First-principles data

compound	case	functional	remark	result
amorphous oxide with a metal composition of In:Ga:Zn = 3:2:1	O atom (bonded to 2 In and 1 Ga; 3.08 Å from the defect) at interstitial H (charge +1; as a hydroxyl; nearest metals Ga at 2.4 Å, In at 2.5 Å, In at 2.8 Å, In at 2.9 Å and In at 3.0 Å)	DFT-r2SCAN	such values missed their lab check; a learned potential made the glass	¹⁷O quadrupole coupling C_Q (eQV_zz/h) 5.30 MHz; EFG tensor asymmetry 0.47
amorphous Ga-Zn oxide (Ga:Zn = 5:1)	O atom (bonded to 3 Ga at 1.85 to 1.91 Å) (the lower in coupling of 2 such), defect-free, quenched sample 5	HSE06 on r2SCAN geometries	such values missed their lab check; a learned potential made the glass	¹⁷O quadrupole coupling C_Q (eQV_zz/h) 5.88 MHz